Computed values

| formula | symmetry | theory | result |
|---|---|---|---|
| Ti5Ge2Sb2 | Cmce | DFT (r2SCAN) | ΔE_f -0.67 eV per atom |
| BaCaSn6 | #187 | DFT (r2SCAN) | avg. Bader charge (Ba) 1.18 e; avg. Bader charge (Ca) 1.41 e; avg. Bader charge (Sn) -0.43 e |
| Ba6Sb2PN | #14 | r2SCAN+rVV10 | ∂E_g/∂p -40.4 meV/GPa; theoretical volumetric deformation potential of the energy gap 1.38 eV; theoretical volume deformation potential of the minimum direct band gap 1.38 eV; inverse volume compressibility 34.1 GPa |
| Ca2Rh3ZnGe4 | #115 | DFT (r2SCAN) | Ca 3d partial density of states at the Fermi level per eV per Ca atom 0.44; Rh 4d partial density of states at the Fermi level per eV per Rh atom 0.70; Zn 3d partial density of states at the Fermi level per eV per Zn atom 0.020; Ge 4s partial density of states at the Fermi level per eV per Ge atom 0.049; Ge 4p partial density of states at the Fermi level per eV per Ge atom 0.51 |
| Li4Ni3Cr3Te2O16 | #8 | r2SCAN+U | Ni 3d partial density of states at the Fermi level per eV per Ni atom 0.19; Cr 3d partial density of states at the Fermi level per eV per Cr atom 0.40; Te 5s partial density of states at the Fermi level per eV per Te atom 0.003; Te 5p partial density of states at the Fermi level per eV per Te atom 0.003; O 2p partial density of states at the Fermi level per eV per O atom 0.13 |
| Ca3Ga3SbSi2O14 | P321 | DFT (r2SCAN) | effective mass of conduction electrons within the a–b plane 0.48 m0; electron m* (∥ c) 0.47 m0 |
| AuHfN | #59 | DFT (r2SCAN) | nearest-neighbour Hf–N distance 2.11 Å; first-neighbor distance r(Au–Au) 2.74 Å |
| Bi4V2O11 | #1 | r2SCAN shifted to the HSE06 gap+SOC | lowest photon energy with direct absorption coefficient α_dir ≥ 1 μm⁻¹ 3.81 eV; theoretical absorption threshold measured from the band-gap energy 0.03 eV; lowest photon energy with direct absorption coefficient α_dir ≥ 10 μm⁻¹ 4.00 eV; α_dir(589 nm) 0.00 per μm; ideal PCE at 0.5 μm absorber thickness (direct transitions only) 0.2 % |
| Cu2NpCl6 | P21/c | r2SCAN+rVV10 | theoretical energy band gap 1.02 eV |
| monazite-type calcium selenate | #14 | DFT (r2SCAN) | r2SCAN band gap before spin-orbit correction 4.54 eV |
| Mg2HfZrRh4 | #123 | DFT (r2SCAN) | ΔE_f -0.88 eV per atom |
| Ni4Zn3Si | #123 | DFT (r2SCAN) | real part of the dielectric constant at a wavelength of 633 nm -7.0; dielectric loss factor ε″ at 633 nm wavelength 13 |
| Sr2BeO3 | #64 | r2SCAN shifted to the HSE06 gap | RI (long-wavelength limit) 1.81; ε_∞ 3.28; refractive index n (λ = 589 nm) 1.84; zero-frequency electronic birefringence Δn(0) 0.037; Δn(589 nm) 0.042; V_d 48 |
| cotunnite-type calcium hydride | - | GW (G0W0 from r2SCAN) | theoretical smallest direct band-gap energy E_g,dir 6.12 eV; VBM quasiparticle weight Z 0.78; quasiparticle renormalization factor Z at the CBM 0.81 |
| AgTiF6 | C2/m | r2SCAN+rVV10 | theoretical smallest direct band-gap energy E_g,dir 1.26 eV |
| BiGaTeO6 | #163 | DFT (r2SCAN) | Pugh ratio (K/G) 2.16; speed of sound (longitudinal) 5.82 km s⁻¹; shear sound velocity 3.11 km s⁻¹; Debye sound velocity v_D 3.47 km s⁻¹; Debye temperature T_D 442 K; minimum lattice contribution to the thermal conductivity 1.2 W/(m K) |
| C7H10O5 | P1 | r2SCAN+rVV10 | theoretical energy band gap 5.31 eV |
| Rb3La3PaS8 | #166 | r2SCAN+rVV10 | electric field gradient V_zz at Rb -4.70 ×10²¹ V/m²; η_Q(Rb) 0.18; size of the Rb NMR quadrupolar coupling C_Q 15.2 MHz; position of the highest-frequency peak in the rubidium NQR spectrum 7.63 MHz; electric field gradient V_zz at La 8.13 ×10²¹ V/m²; η_Q(La) 0.21 |
| silicon disulfide (SiS2) | #14 | r2SCAN+rVV10 shifted to the HSE06 gap | lowest photon energy with direct absorption coefficient α_dir ≥ 1 μm⁻¹ 4.42 eV; theoretical absorption threshold measured from the band-gap energy 0.30 eV; lowest photon energy with direct absorption coefficient α_dir ≥ 10 μm⁻¹ 4.86 eV; α_dir(589 nm) 0.00 per μm; ideal PCE at 0.5 μm absorber thickness (direct transitions only) 0.0 % |
| Rh3Zn5 | #139 | DFT (r2SCAN) | unscreened Drude ħω_p 5.45 eV; smallest principal Drude plasma energy ħω_p 4.60 eV; lowest bulk plasmon energy 13.34 eV; LSPR quality factor −ε′/ε″ (λ = 633 nm) 0.33; solar absorptance at zero transmittance 39 %; luminous transmittance of a 10 nm thick film 28 % |
| TbGa | #63 | DFT (r2SCAN) | second-order elastic constant C44 42.7 GPa; second-order elastic constant C55 73.6 GPa; second-order elastic constant C66 42.2 GPa |
| Ni7Sn | #225 | DFT (r2SCAN) | Ni 3d partial density of states at the Fermi level per eV per Ni atom 0.83; Sn 5s partial density of states at the Fermi level per eV per Sn atom 0.046; Sn 5p partial density of states at the Fermi level per eV per Sn atom 0.16 |
| CoRh4Pt5 | #47 | DFT (r2SCAN) | electronic density of states N(E_F) with SO coupling 1.34 per eV per atom; cohesive energy including spin-orbit coupling 5.18 eV per atom |
| lithium uranate (Li2UO4) | #62 | DFT (r2SCAN) | electron m* (∥ c) 22 m0 |